DFT results

[the study of doping limits (r²SCAN+rVV10, against HSE06's band edges)] CsCdZn3Ga3Al2Te3Se9 in P1: VBM-referenced Fermi energy at the hole-doping limit = 1.06 eV, n-type doping limit below the CBM = 1.09 eV, lesser of the p-type doping limit above E_V and the n-type doping limit below E_C = 1.06 eV
[DFT-HSE06] K2LaTh5O11N in P-3m1: net magnetic moment μ = 0.00 μB/atom